Computed values

crystal; symmetry; functional; net spin moment [Bohr magnetons per atom]
Na2Te2; Pbam; r²SCAN+rVV10; 0.00